{"formula": "CsK2At3", "sg": "P-3m1", "case": "(10-10) surface, 9.0 Å film", "xc": "HSE", "electron affinity χ [eV]": 1.99}